Within r²SCAN+rVV10, an Ag (111) contact to ML GeS is found to have an unrelaxed interfacial cleavage energy of 0.811 J/m², an interface distance d of 2.62 angstrom, a contact work function of 4.50 eV and a shift of the vacuum level caused by the 2D overlayer of -0.254 eV.